Relaxed structures from a DFT study of these cases:
- a layer of atomic O on the Co/Si-terminated CoSi(100) surface; 5.1 O atoms/nm²
- subsurface interstitial O under the Co/Si-terminated CoSi(100) surface
- inward diffusion of O at the Co/Si-terminated CoSi(100) surface
- outward diffusion of O at the Co/Si-terminated CoSi(100) surface
- the transition state for diffusion of O into the Co/Si-terminated CoSi(100) surface

They can include metastable forms, forms that only their symmetry keeps from distorting, and reference structures, such as a clean host or a free molecule. Many lattices were held, and may come from another functional. Learned potentials proposed many of the starting structures, and made any amorphous part.

A slab (40 Co, 4 O and 40 Si atoms), relaxed in rev-vdW-DF2 with the first 24 atoms held:
84
Lattice="8.833 0 0 0 8.833 0 0 0 23.3" pbc="T T F"
Co 3.776 1.568 5.5
Co 8.193 1.568 5.5
Co 3.776 5.985 5.5
Co 8.193 5.985 5.5
Si 2.903 3.722 5.555
Si 7.319 3.722 5.555
Si 2.903 8.139 5.555
Si 7.319 8.139 5.555
Si 1.514 1.514 6.374
Si 5.93 1.514 6.374
Co 0.64 3.776 6.428
Co 5.056 3.776 6.428
Si 1.514 5.93 6.374
Si 5.93 5.93 6.374
Co 0.64 8.193 6.428
Co 5.056 8.193 6.428
Co 2.848 2.848 7.708
Co 7.265 2.848 7.708
Co 2.848 7.265 7.708
Co 7.265 7.265 7.708
Si 3.722 0.695 7.763
Si 8.139 0.695 7.763
Si 3.722 5.111 7.763
Si 8.139 5.111 7.763
Co 1.575 0.631 8.63
Co 5.992 0.631 8.63
Si 0.688 2.893 8.566
Si 5.104 2.893 8.566
Co 1.575 5.047 8.63
Co 5.992 5.047 8.63
Si 0.688 7.309 8.566
Si 5.104 7.309 8.566
Co 3.786 1.549 9.921
Co 8.202 1.549 9.921
Co 3.786 5.965 9.921
Co 8.202 5.965 9.921
Si 2.908 3.71 9.968
Si 7.324 3.71 9.968
Si 2.908 8.127 9.968
Si 7.324 8.127 9.968
Si 1.514 1.495 10.787
Si 5.93 1.495 10.787
Co 0.642 3.774 10.843
Co 5.059 3.774 10.843
Si 1.514 5.912 10.787
Si 5.93 5.912 10.787
Co 0.642 8.191 10.843
Co 5.059 8.191 10.843
Co 2.813 2.825 12.084
Co 7.229 2.825 12.084
Co 2.813 7.242 12.084
Co 7.229 7.242 12.084
Si 3.71 0.662 12.214
Si 8.127 0.662 12.214
Si 3.71 5.078 12.214
Si 8.127 5.078 12.214
Si 0.686 2.876 12.986
Si 5.103 2.876 12.986
Si 0.687 7.293 12.986
Si 5.103 7.293 12.986
Co 1.586 0.591 13.076
Co 6.002 0.591 13.076
Co 1.586 5.008 13.076
Co 6.002 5.008 13.076
Co 3.728 1.624 14.288
Co 8.145 1.624 14.288
Co 3.728 6.04 14.288
Co 8.145 6.04 14.288
Si 2.864 3.798 14.729
Si 7.281 3.798 14.729
Si 2.864 8.214 14.729
Si 7.28 8.214 14.729
Si 1.462 1.54 15.218
Si 5.878 1.54 15.218
Co 0.596 3.617 15.178
Co 5.012 3.617 15.178
Si 1.462 5.956 15.218
Si 5.878 5.956 15.218
Co 0.596 8.034 15.178
Co 5.012 8.034 15.178
O 1.98 0.171 16.164
O 6.396 0.171 16.164
O 1.98 4.588 16.164
O 6.396 4.588 16.164

A slab (40 Co, 4 O and 40 Si atoms), relaxed in rev-vdW-DF2 with the first 24 atoms held:
84
Lattice="8.833 0 0 0 8.833 0 0 0 23.3" pbc="T T F"
Co 3.776 1.568 5.5
Co 8.193 1.568 5.5
Co 3.776 5.985 5.5
Co 8.193 5.985 5.5
Si 2.903 3.722 5.555
Si 7.319 3.722 5.555
Si 2.903 8.139 5.555
Si 7.319 8.139 5.555
Si 1.514 1.514 6.374
Si 5.93 1.514 6.374
Co 0.64 3.776 6.428
Co 5.056 3.776 6.428
Si 1.514 5.93 6.374
Si 5.93 5.93 6.374
Co 0.64 8.193 6.428
Co 5.056 8.193 6.428
Co 2.848 2.848 7.708
Co 7.265 2.848 7.708
Co 2.848 7.265 7.708
Co 7.265 7.265 7.708
Si 3.722 0.695 7.763
Si 8.139 0.695 7.763
Si 3.722 5.111 7.763
Si 8.139 5.111 7.763
Co 1.579 0.633 8.635
Co 5.989 0.63 8.628
Si 0.69 2.895 8.566
Si 5.103 2.891 8.567
Co 1.579 5.05 8.635
Co 5.989 5.046 8.628
Si 0.69 7.312 8.566
Si 5.103 7.307 8.567
Co 3.78 1.552 9.926
Co 8.201 1.551 9.915
Co 3.78 5.968 9.926
Co 8.201 5.967 9.915
Si 2.901 3.705 9.979
Si 7.326 3.712 9.962
Si 2.901 8.122 9.979
Si 7.326 8.128 9.962
Si 1.509 1.508 10.793
Si 5.934 1.486 10.785
Co 0.645 3.771 10.833
Co 5.055 3.759 10.848
Si 1.509 5.924 10.793
Si 5.934 5.903 10.785
Co 0.645 8.188 10.833
Co 5.055 8.175 10.848
Co 2.814 2.829 12.137
Co 7.231 2.835 12.074
Co 2.814 7.246 12.137
Co 7.231 7.252 12.074
Si 3.715 0.655 12.181
Si 8.129 0.683 12.2
Si 3.715 5.072 12.18
Si 8.129 5.099 12.2
Co 1.569 0.657 13.035
Si 0.664 2.946 13.006
Si 5.121 2.854 13.005
Co 1.57 5.073 13.035
Si 5.121 7.27 13.005
Si 0.664 7.363 13.006
Co 6.019 0.578 13.057
Co 6.019 4.994 13.057
Co 3.746 1.483 14.258
Co 8.15 1.678 14.272
Co 3.746 5.899 14.258
Co 8.149 6.095 14.272
Si 2.901 3.683 14.574
Si 2.901 8.1 14.574
Si 7.256 3.819 14.746
Si 7.256 8.236 14.746
Co 0.556 3.913 15.149
Co 0.556 8.329 15.149
Si 1.418 1.524 15.208
Si 5.87 1.539 15.217
Co 5.005 3.603 15.186
Si 1.418 5.94 15.207
Si 5.87 5.956 15.217
Co 5.005 8.02 15.185
O 2.004 2.934 16.016
O 2.004 7.35 16.016
O 6.387 0.186 16.178
O 6.387 4.603 16.178

A slab (40 Co, 4 O and 40 Si atoms), relaxed in rev-vdW-DF2 with the first 24 atoms held:
84
Lattice="8.833 0 0 0 8.833 0 0 0 23.3" pbc="T T F"
Co 3.776 1.568 5.5
Co 8.193 1.568 5.5
Co 3.776 5.985 5.5
Co 8.193 5.985 5.5
Si 2.903 3.722 5.555
Si 7.319 3.722 5.555
Si 2.903 8.139 5.555
Si 7.319 8.139 5.555
Si 1.514 1.514 6.374
Si 5.93 1.514 6.374
Co 0.64 3.776 6.428
Co 5.056 3.776 6.428
Si 1.514 5.93 6.374
Si 5.93 5.93 6.374
Co 0.64 8.193 6.428
Co 5.056 8.193 6.428
Co 2.848 2.848 7.708
Co 7.265 2.848 7.708
Co 2.848 7.265 7.708
Co 7.265 7.265 7.708
Si 3.722 0.695 7.763
Si 8.139 0.695 7.763
Si 3.722 5.111 7.763
Si 8.139 5.111 7.763
Co 1.575 0.631 8.633
Co 5.992 0.633 8.633
Si 0.687 2.89 8.566
Si 5.105 2.89 8.567
Co 1.576 5.048 8.628
Co 5.992 5.045 8.63
Si 0.686 7.312 8.566
Si 5.107 7.312 8.565
Co 3.787 1.549 9.929
Co 8.2 1.548 9.927
Co 3.784 5.97 9.913
Co 8.193 5.969 9.915
Si 2.907 3.707 9.965
Si 7.319 3.702 9.969
Si 2.907 8.126 9.97
Si 7.328 8.135 9.974
Si 1.512 1.498 10.795
Si 5.939 1.491 10.799
Co 0.635 3.757 10.827
Co 5.063 3.768 10.842
Si 1.509 5.923 10.768
Si 5.931 5.919 10.781
Co 0.643 8.2 10.845
Co 5.062 8.188 10.843
Co 2.83 2.827 12.096
Co 7.25 2.821 12.108
Co 2.83 7.246 12.1
Co 7.234 7.257 12.092
Si 3.71 0.651 12.199
Si 3.723 5.091 12.184
Si 8.115 5.083 12.183
Si 8.151 0.678 12.267
Si 0.699 2.888 12.987
Si 5.119 2.877 12.99
Co 1.562 5.052 12.971
Si 0.688 7.296 12.977
Si 5.108 7.292 13.002
Co 1.573 0.612 13.124
Co 6.022 0.602 13.094
Co 5.983 5.024 13.058
Co 3.774 1.555 14.276
Co 3.71 5.963 14.313
Co 8.119 6.037 14.257
Co 8.197 1.703 14.405
Si 2.866 3.712 14.442
Si 2.91 8.09 14.617
Si 7.239 3.86 14.695
Si 7.29 8.205 14.704
Co 0.641 3.823 15.103
Si 5.891 1.536 15.239
Co 4.976 3.607 15.188
Si 1.468 5.893 15.156
Si 5.859 5.958 15.231
Co 0.613 7.985 15.156
Co 5.034 8.032 15.186
Si 1.768 1.396 15.321
O 0.558 2.214 16.097
O 2.079 8.76 16.15
O 6.453 0.159 16.163
O 6.381 4.587 16.166

A slab (40 Co, 4 O and 40 Si atoms), relaxed in rev-vdW-DF2 with the first 24 atoms held:
84
Lattice="8.833 0 0 0 8.833 0 0 0 23.3" pbc="T T F"
Co 3.776 1.568 5.5
Co 8.193 1.568 5.5
Co 3.776 5.985 5.5
Co 8.193 5.985 5.5
Si 2.903 3.722 5.555
Si 7.319 3.722 5.555
Si 2.903 8.139 5.555
Si 7.319 8.139 5.555
Si 1.514 1.514 6.374
Si 5.93 1.514 6.374
Co 0.64 3.776 6.428
Co 5.056 3.776 6.428
Si 1.514 5.93 6.374
Si 5.93 5.93 6.374
Co 0.64 8.193 6.428
Co 5.056 8.193 6.428
Co 2.848 2.848 7.708
Co 7.265 2.848 7.708
Co 2.848 7.265 7.708
Co 7.265 7.265 7.708
Si 3.722 0.695 7.763
Si 8.139 0.695 7.763
Si 3.722 5.111 7.763
Si 8.139 5.111 7.763
Co 1.575 0.632 8.634
Co 5.993 0.631 8.634
Si 0.689 2.893 8.564
Si 5.107 2.893 8.57
Co 1.576 5.049 8.627
Co 5.991 5.045 8.631
Si 0.684 7.312 8.566
Si 5.109 7.311 8.564
Co 8.208 1.546 9.92
Co 3.788 1.554 9.924
Co 3.792 5.97 9.909
Co 8.192 5.968 9.919
Si 2.908 3.71 9.97
Si 7.322 3.709 9.965
Si 2.908 8.13 9.962
Si 7.325 8.128 9.981
Si 1.515 1.5 10.796
Si 5.934 1.492 10.801
Co 0.637 3.774 10.821
Si 1.499 5.926 10.766
Si 5.937 5.91 10.794
Co 0.637 8.195 10.847
Co 5.064 8.189 10.84
Co 5.059 3.762 10.857
Co 2.829 2.828 12.099
Co 7.259 2.819 12.071
Co 2.813 7.248 12.073
Co 7.24 7.241 12.109
Si 3.725 0.662 12.191
Si 8.145 0.662 12.247
Si 3.73 5.101 12.179
Si 8.104 5.059 12.26
Si 0.654 2.935 12.967
Co 1.58 5.089 12.977
Si 0.677 7.293 13.007
Si 5.097 7.3 12.976
Co 1.592 0.6 13.07
Co 6.035 0.6 13.127
Si 5.204 2.888 13.05
Co 5.964 5.04 13.054
Co 3.773 1.567 14.253
Co 8.334 1.582 14.326
Co 3.672 6.044 14.28
Si 2.895 3.722 14.401
Co 8.088 6.006 14.364
Si 2.835 8.233 14.705
Si 7.268 8.21 14.755
Co 0.782 3.855 15.061
Co 4.964 8.002 15.138
Si 1.591 1.658 15.225
Co 4.892 3.7 15.159
Si 5.828 5.936 15.189
Si 1.497 5.987 15.158
Co 0.594 8.059 15.178
Si 5.749 1.494 15.337
O 7.146 2.415 15.741
Si 7.569 4.051 15.729
O 1.97 0.22 16.144
O 6.334 0.084 16.169
O 6.18 4.732 16.449

A slab (40 Co, 4 O and 40 Si atoms), relaxed in rev-vdW-DF2 with the first 24 atoms held:
84
Lattice="8.833 0 0 0 8.833 0 0 0 23.3" pbc="T T F"
Co 3.776 1.568 5.5
Co 8.193 1.568 5.5
Co 3.776 5.985 5.5
Co 8.193 5.985 5.5
Si 2.903 3.722 5.555
Si 7.319 3.722 5.555
Si 2.903 8.139 5.555
Si 7.319 8.139 5.555
Si 1.514 1.514 6.374
Si 5.93 1.514 6.374
Co 0.64 3.776 6.428
Co 5.056 3.776 6.428
Si 1.514 5.93 6.374
Si 5.93 5.93 6.374
Co 0.64 8.193 6.428
Co 5.056 8.193 6.428
Co 2.848 2.848 7.708
Co 7.265 2.848 7.708
Co 2.848 7.265 7.708
Co 7.265 7.265 7.708
Si 3.722 0.695 7.763
Si 8.139 0.695 7.763
Si 3.722 5.111 7.763
Si 8.139 5.111 7.763
Co 1.577 0.637 8.633
Co 5.99 0.631 8.631
Si 0.685 2.894 8.567
Si 5.107 2.892 8.57
Co 1.577 5.044 8.628
Co 5.993 5.045 8.636
Si 0.686 7.312 8.563
Si 5.108 7.309 8.564
Co 3.792 1.549 9.929
Co 8.188 1.552 9.917
Co 3.798 5.963 9.915
Co 8.197 5.968 9.919
Si 2.91 3.707 9.975
Si 7.326 3.712 9.976
Si 2.912 8.126 9.957
Si 7.318 8.127 9.977
Si 1.498 1.519 10.781
Si 5.937 1.487 10.806
Co 0.637 3.769 10.841
Si 1.514 5.911 10.768
Si 5.935 5.912 10.802
Co 0.631 8.187 10.816
Co 5.074 8.179 10.842
Co 5.067 3.77 10.853
Co 2.84 2.831 12.108
Co 7.241 2.832 12.106
Co 2.836 7.232 12.057
Co 7.219 7.242 12.105
Si 3.712 0.62 12.191
Si 8.116 0.676 12.244
Si 3.735 5.086 12.214
Si 8.13 5.089 12.232
Co 1.5 0.64 12.92
Si 0.705 7.286 12.934
Si 0.699 2.894 13.023
Si 5.15 2.894 13.003
Co 1.582 5.075 13
Si 5.037 7.311 13.032
Co 6.034 0.557 13.13
Co 6.01 5.028 13.096
Co 3.881 1.565 14.226
Co 3.71 5.933 14.329
Co 8.146 6.08 14.326
Co 8.104 1.714 14.38
Si 2.876 3.682 14.49
O 2.118 0.747 14.755
Si 7.316 3.896 14.832
Si 7.222 8.258 14.927
Co 0.607 8.223 14.959
Co 0.728 3.832 15.138
Si 1.503 6.102 15.112
Co 4.994 3.664 15.197
Si 5.876 6.019 15.203
Co 4.867 8.077 15.197
Si 5.898 1.577 15.277
Si 1.069 1.738 15.854
Si 2.82 8.548 16.056
O 6.353 4.666 16.202
O 6.329 0.222 16.282
O 1.876 0.792 17.051

A slab (40 Co, 4 O and 40 Si atoms), relaxed in rev-vdW-DF2 with the first 24 atoms held:
84
Lattice="8.833 0 0 0 8.833 0 0 0 23.3" pbc="T T F"
Co 3.776 1.568 5.5
Co 8.193 1.568 5.5
Co 3.776 5.985 5.5
Co 8.193 5.985 5.5
Si 2.903 3.722 5.555
Si 7.319 3.722 5.555
Si 2.903 8.139 5.555
Si 7.319 8.139 5.555
Si 1.514 1.514 6.374
Si 5.93 1.514 6.374
Co 0.64 3.776 6.428
Co 5.056 3.776 6.428
Si 1.514 5.93 6.374
Si 5.93 5.93 6.374
Co 0.64 8.193 6.428
Co 5.056 8.193 6.428
Co 2.848 2.848 7.708
Co 7.265 2.848 7.708
Co 2.848 7.265 7.708
Co 7.265 7.265 7.708
Si 3.722 0.695 7.763
Si 8.139 0.695 7.763
Si 3.722 5.111 7.763
Si 8.139 5.111 7.763
Co 1.578 0.631 8.631
Co 5.989 0.629 8.633
Si 0.686 2.892 8.563
Si 5.105 2.892 8.568
Co 1.576 5.05 8.628
Co 5.991 5.047 8.632
Si 0.688 7.311 8.564
Si 5.107 7.31 8.568
Co 3.792 1.55 9.925
Co 8.195 1.545 9.919
Co 3.789 5.971 9.919
Co 8.2 5.968 9.917
Si 2.911 3.715 9.963
Si 7.319 3.707 9.965
Si 2.909 8.124 9.972
Si 7.323 8.127 9.974
Si 1.509 1.508 10.779
Si 5.939 1.486 10.798
Co 0.632 3.77 10.814
Si 1.514 5.92 10.778
Si 5.931 5.916 10.796
Co 0.643 8.195 10.832
Co 5.061 3.781 10.852
Co 5.065 8.183 10.862
Co 2.821 2.842 12.083
Co 7.236 2.827 12.092
Co 2.834 7.238 12.102
Co 7.241 7.23 12.088
Si 3.717 0.652 12.181
Si 8.131 0.662 12.24
Si 3.737 5.105 12.216
Si 8.113 5.072 12.206
Co 1.576 0.634 13.04
Si 0.665 2.903 12.96
Si 5.129 2.886 12.978
Co 1.564 5.057 13.003
Si 0.672 7.316 12.961
Si 5.148 7.297 13.049
Co 6.041 0.579 13.137
Co 6.011 5.027 13.143
Co 3.744 1.597 14.208
Co 8.148 1.671 14.34
Co 8.263 5.988 14.297
Si 2.846 3.704 14.446
Co 3.709 6.006 14.357
Si 2.834 8.243 14.648
Si 7.298 3.819 14.861
Co 0.705 3.764 15.11
Co 0.642 8.072 15.088
Si 7.291 8.493 15.098
Si 1.487 1.632 15.184
Si 5.807 1.634 15.214
Co 4.92 3.648 15.151
Si 1.536 5.935 15.176
Co 4.898 8.107 15.17
Si 5.717 5.888 15.359
O 7.1 6.87 15.663
O 1.997 0.263 16.114
O 6.317 4.526 16.236
O 6.198 0.352 16.311

A slab (40 Co, 4 O and 40 Si atoms), relaxed in rev-vdW-DF2 with the first 24 atoms held:
84
Lattice="8.833 0 0 0 8.833 0 0 0 23.3" pbc="T T F"
Co 3.776 1.568 5.5
Co 8.193 1.568 5.5
Co 3.776 5.985 5.5
Co 8.193 5.985 5.5
Si 2.903 3.722 5.555
Si 7.319 3.722 5.555
Si 2.903 8.139 5.555
Si 7.319 8.139 5.555
Si 1.514 1.514 6.374
Si 5.93 1.514 6.374
Co 0.64 3.776 6.428
Co 5.056 3.776 6.428
Si 1.514 5.93 6.374
Si 5.93 5.93 6.374
Co 0.64 8.193 6.428
Co 5.056 8.193 6.428
Co 2.848 2.848 7.708
Co 7.265 2.848 7.708
Co 2.848 7.265 7.708
Co 7.265 7.265 7.708
Si 3.722 0.695 7.763
Si 8.139 0.695 7.763
Si 3.722 5.111 7.763
Si 8.139 5.111 7.763
Co 1.577 0.632 8.638
Co 5.99 0.631 8.636
Si 0.687 2.891 8.562
Si 5.104 2.889 8.57
Co 1.578 5.047 8.627
Co 5.992 5.047 8.633
Si 0.691 7.313 8.564
Si 5.107 7.314 8.568
Co 3.782 1.548 9.932
Co 8.2 1.552 9.922
Co 3.779 5.969 9.906
Co 8.205 5.974 9.914
Si 2.902 3.7 9.975
Si 7.318 3.709 9.964
Si 2.913 8.125 9.972
Si 7.326 8.135 9.975
Si 1.509 1.506 10.799
Si 5.928 1.487 10.81
Co 5.047 3.738 10.845
Co 0.644 3.76 10.811
Si 1.514 5.917 10.778
Si 5.921 5.923 10.776
Co 0.645 8.199 10.837
Co 5.068 8.182 10.865
Co 2.814 2.822 12.123
Co 7.24 2.835 12.078
Co 2.842 7.233 12.1
Co 7.262 7.249 12.085
Si 3.721 0.646 12.192
Si 8.137 0.682 12.25
Si 3.707 5.082 12.175
Si 8.143 5.087 12.192
Co 5.918 5.032 12.895
Si 0.609 2.918 12.983
Co 1.581 5.023 13.011
Si 0.742 7.332 12.966
Si 5.139 7.251 13.047
Co 1.573 0.63 13.069
Co 6.033 0.572 13.118
Si 5.172 2.889 13.098
Co 3.76 1.516 14.244
Co 3.665 5.944 14.344
Co 8.314 6.155 14.296
Co 8.121 1.667 14.377
Si 2.839 3.66 14.485
O 6.771 5.117 14.638
Si 2.906 8.194 14.693
Si 7.316 8.235 14.785
Co 0.63 3.769 15.116
Si 1.506 1.625 15.194
Si 1.512 5.928 15.216
Co 0.677 8.113 15.167
Si 5.825 1.43 15.282
Co 5.052 7.874 15.254
Co 4.827 3.418 15.425
Si 7.237 3.64 15.511
Si 5.477 5.724 15.689
O 6.391 0.093 16.24
O 2.014 0.273 16.155
O 6.048 4.368 16.682

A slab (40 Co, 4 O and 40 Si atoms), relaxed in rev-vdW-DF2 with the first 24 atoms held:
84
Lattice="8.833 0 0 0 8.833 0 0 0 23.3" pbc="T T F"
Co 3.776 1.568 5.5
Co 8.193 1.568 5.5
Co 3.776 5.985 5.5
Co 8.193 5.985 5.5
Si 2.903 3.722 5.555
Si 7.319 3.722 5.555
Si 2.903 8.139 5.555
Si 7.319 8.139 5.555
Si 1.514 1.514 6.374
Si 5.93 1.514 6.374
Co 0.64 3.776 6.428
Co 5.056 3.776 6.428
Si 1.514 5.93 6.374
Si 5.93 5.93 6.374
Co 0.64 8.193 6.428
Co 5.056 8.193 6.428
Co 2.848 2.848 7.708
Co 7.265 2.848 7.708
Co 2.848 7.265 7.708
Co 7.265 7.265 7.708
Si 3.722 0.695 7.763
Si 8.139 0.695 7.763
Si 3.722 5.111 7.763
Si 8.139 5.111 7.763
Si 5.096 7.32 8.548
Co 1.573 0.627 8.635
Co 6.001 0.646 8.624
Si 0.691 2.895 8.564
Si 5.111 2.899 8.571
Co 5.995 5.035 8.608
Co 1.565 5.055 8.638
Si 0.677 7.299 8.57
Co 3.779 1.578 9.911
Co 8.215 1.559 9.921
Co 3.797 5.946 9.93
Si 2.917 3.714 9.98
Si 7.323 3.72 9.997
Co 8.162 5.945 9.977
Si 2.901 8.11 9.953
Si 7.339 8.139 9.967
Si 5.927 5.984 10.691
Co 5.049 8.261 10.747
Si 1.521 1.498 10.792
Si 5.95 1.513 10.781
Co 0.665 3.738 10.83
Si 1.5 5.894 10.797
Co 0.67 8.188 10.829
Co 5.079 3.784 10.895
Si 3.699 0.674 12.146
Co 2.833 2.81 12.129
Co 7.28 2.795 12.096
Co 2.831 7.204 12.083
Co 7.495 7.368 12.132
Si 8.222 0.7 12.263
Si 3.688 5.019 12.264
Si 8.181 5.018 12.273
O 5.921 6.366 12.426
Si 5.139 2.755 13.02
Si 0.694 2.879 13.013
Co 1.625 0.584 13.114
Co 6.068 0.575 13.082
Co 1.575 5.022 13.061
Si 0.767 7.286 13.067
Si 4.821 7.516 13.095
Co 6.074 4.732 13.323
Co 3.792 1.476 14.286
Co 8.211 1.623 14.379
Co 3.687 5.922 14.406
Co 8.171 5.989 14.363
Si 2.918 3.637 14.519
Si 7.32 8.177 14.699
Si 2.876 8.198 14.926
Si 7.353 3.756 15.009
Si 1.542 1.587 15.247
Co 0.746 3.727 15.159
Si 1.465 5.901 15.243
Co 5.04 7.924 15.226
Co 0.623 8.035 15.235
Si 5.926 1.46 15.266
Co 4.991 3.502 15.298
Si 5.864 5.852 15.33
O 6.46 0.077 16.18
O 1.961 0.221 16.262
O 6.341 4.5 16.34

A slab (40 Co, 4 O and 40 Si atoms), relaxed in rev-vdW-DF2 with the first 24 atoms held:
84
Lattice="8.833 0 0 0 8.833 0 0 0 23.3" pbc="T T F"
Co 3.776 1.568 5.5
Co 8.193 1.568 5.5
Co 3.776 5.985 5.5
Co 8.193 5.985 5.5
Si 2.903 3.722 5.555
Si 7.319 3.722 5.555
Si 2.903 8.139 5.555
Si 7.319 8.139 5.555
Si 1.514 1.514 6.374
Si 5.93 1.514 6.374
Co 0.64 3.776 6.428
Co 5.056 3.776 6.428
Si 1.514 5.93 6.374
Si 5.93 5.93 6.374
Co 0.64 8.193 6.428
Co 5.056 8.193 6.428
Co 2.848 2.848 7.708
Co 7.265 2.848 7.708
Co 2.848 7.265 7.708
Co 7.265 7.265 7.708
Si 3.722 0.695 7.763
Si 8.139 0.695 7.763
Si 3.722 5.111 7.763
Si 8.139 5.111 7.763
Co 1.577 0.634 8.639
Co 5.98 0.628 8.64
Si 0.691 2.897 8.562
Si 5.1 2.895 8.563
Co 1.581 5.05 8.635
Co 5.986 5.039 8.63
Si 0.69 7.307 8.562
Si 5.109 7.302 8.57
Co 3.773 1.56 9.922
Co 8.201 1.557 9.911
Co 3.815 5.971 9.944
Co 8.199 5.959 9.919
Si 7.353 8.133 9.931
Si 2.909 3.728 9.987
Si 7.325 3.715 9.966
Si 2.912 8.114 9.954
Si 1.491 1.528 10.79
Si 5.94 1.521 10.77
Co 0.635 3.77 10.83
Si 1.502 5.902 10.786
Si 5.954 5.854 10.795
Co 0.623 8.201 10.829
Co 5.049 3.749 10.883
Co 5.11 8.197 10.881
Si 3.59 0.696 12.087
Co 2.839 2.834 12.129
Co 7.258 2.827 12.084
Co 2.756 7.272 12.069
Co 7.259 7.254 12.058
Si 8.228 0.743 12.249
Si 3.775 5.148 12.274
Si 8.129 5.094 12.252
O 5.609 7.704 12.769
Si 5.151 2.83 13.039
Si 0.673 2.947 13.002
Co 1.572 5.09 13.01
Si 0.684 7.349 12.999
Co 6.151 0.642 13.113
Co 1.538 0.713 13.1
Co 6.019 4.921 13.124
Si 4.178 7.796 13.73
Co 3.837 1.352 14.246
Co 8.082 6.099 14.341
Co 8.142 1.711 14.386
Si 2.875 3.515 14.436
Co 3.666 5.733 14.464
Si 7.325 3.855 14.873
Co 0.644 8.243 15.034
Co 0.732 3.897 15.105
Si 1.472 6.15 15.116
Si 7.282 8.261 15.055
Co 4.958 3.534 15.216
Si 5.921 1.532 15.295
Si 5.815 5.913 15.26
Si 1.347 1.707 15.385
Co 4.8 7.87 15.759
Si 2.721 8.569 15.879
O 6.347 4.538 16.222
O 6.305 0.164 16.346
O 2.007 0.99 16.807

A slab (40 Co, 4 O and 40 Si atoms), relaxed in rev-vdW-DF2 with the first 24 atoms held:
84
Lattice="8.833 0 0 0 8.833 0 0 0 23.3" pbc="T T F"
Co 3.776 1.568 5.5
Co 8.193 1.568 5.5
Co 3.776 5.985 5.5
Co 8.193 5.985 5.5
Si 2.903 3.722 5.555
Si 7.319 3.722 5.555
Si 2.903 8.139 5.555
Si 7.319 8.139 5.555
Si 1.514 1.514 6.374
Si 5.93 1.514 6.374
Co 0.64 3.776 6.428
Co 5.056 3.776 6.428
Si 1.514 5.93 6.374
Si 5.93 5.93 6.374
Co 0.64 8.193 6.428
Co 5.056 8.193 6.428
Co 2.848 2.848 7.708
Co 7.265 2.848 7.708
Co 2.848 7.265 7.708
Co 7.265 7.265 7.708
Si 3.722 0.695 7.763
Si 8.139 0.695 7.763
Si 3.722 5.111 7.763
Si 8.139 5.111 7.763
Si 5.109 7.29 8.53
Co 1.569 0.649 8.63
Co 5.991 0.677 8.63
Si 0.689 2.894 8.569
Si 5.094 2.895 8.588
Co 1.579 5.04 8.624
Co 5.986 5.035 8.634
Si 0.688 7.314 8.564
Co 8.208 1.569 9.928
Co 3.764 5.967 9.918
Co 8.194 5.96 9.91
Si 7.363 8.146 9.926
Co 3.776 1.529 9.991
Si 2.908 3.716 9.995
Si 7.311 3.718 9.983
Si 2.867 8.114 9.956
Co 5.156 8.17 10.62
Si 1.528 1.511 10.825
Si 5.95 1.506 10.84
Co 0.623 3.76 10.84
Si 1.455 5.878 10.763
Si 5.925 5.937 10.79
Co 0.63 8.234 10.837
Co 5.059 3.798 10.891
Co 7.277 7.282 12.046
Co 7.259 2.874 12.117
Co 2.623 7.112 12.106
Co 2.821 2.904 12.15
Si 8.19 0.725 12.285
Si 3.804 0.853 12.263
Si 3.723 5.115 12.286
Si 8.113 5.111 12.267
O 4.242 8.003 12.309
Si 0.669 2.945 13.019
Si 0.611 7.36 13.038
Co 1.61 0.66 13.111
Si 5.181 2.95 13.085
Co 1.522 5.074 13.077
Co 6.167 0.761 13.235
Co 5.982 5.119 13.155
Si 5.475 7.36 13.359
Co 3.783 1.626 14.332
Co 8.206 1.747 14.423
Co 3.687 6.032 14.429
Co 8.057 6.147 14.384
Si 2.888 3.762 14.527
Si 2.869 8.277 14.832
Si 7.32 3.904 14.943
Si 7.302 8.414 15.009
Co 0.722 3.835 15.18
Si 1.433 6.012 15.2
Co 0.61 8.134 15.194
Si 5.888 1.649 15.346
Si 1.518 1.674 15.258
Co 4.984 3.698 15.269
Si 5.801 5.981 15.442
Co 4.992 8.081 15.38
O 1.985 0.282 16.214
O 6.376 4.62 16.349
O 6.361 0.302 16.369
